First-principles data

Compound & Symmetry & Case & Functional & Remark & Calculated band gap [eV] \\
\hline
Co3RuAg6Cu6 & Pm & - & DFT (PBEsol) & - & 0.00 \\
Ta3W2Mo3 & Immm & (100) surface, 8.0 Å film & HSEsol & - & 0.00 \\
BaGaSnH (11-20) & P3m1 & 6.8-Å-thick slab & HSE06 hybrid DFT & doubtful: the cells may differ in a second way, such as a distortion that only some of them made, so their differences needn't come from the stated change & 0.25 \\
TiAl6 (100) & C2/m & 4.7-Å-thick slab & HSE06 hybrid DFT & - & 0.00 \\
GaAl2PSb2 (100) & Imm2 & 4.2-Å-thick slab & HSE06 hybrid DFT & - & 2.24 \\
Ta3Mo13 & Pm-3m & - & r2SCAN+D3(BJ)-ATM & - & 0.00 \\
TiV4Pt5 (110) & P4/mmm & 5.7-Å-thick slab & r2SCAN meta-GGA & - & 0.00 \\
V4Ni2P3 (010) & Amm2 & 15.7-Å-thick slab & HSE06 hybrid DFT & - & 0.00 \\